* PbPa2C (space group P4/nmm, No. 129): DFT (r2SCAN) shear elastic modulus 28 GPa, E 75 GPa
* Cu4AgNa3O8 (space group Pmm2, No. 25): r2SCAN+U shear elastic modulus 23 GPa, E 60 GPa
* Ta5Ti8N15 (space group P-1, No. 2): DFT (r2SCAN) shear elastic modulus 182 GPa, E 451 GPa
* PrAu2Al3 (space group P6/mmm): DFT (r2SCAN) shear elastic modulus 54 GPa, E 139 GPa